Crystal & Symmetry & Case & Theory & Remark & Result \\
\hline
InGaAlAs$_3$ & P3m1 & (11$\bar{2}$0) surface, 8.3-Å-thick slab & HSE06 & - & valence band maximum below the vacuum level 5.52 eV \\
Pb$_5$SeTe$_4$ & I4/mmm & antimony on the lead site (SbPb) (next to 1 Se and 5 Te), doped with 10% antimony & PBEsol & doubtful & net spin magnetic moment per cell 0.259 μB; maximum spin magnetic moment on a single atom 0.072 μB \\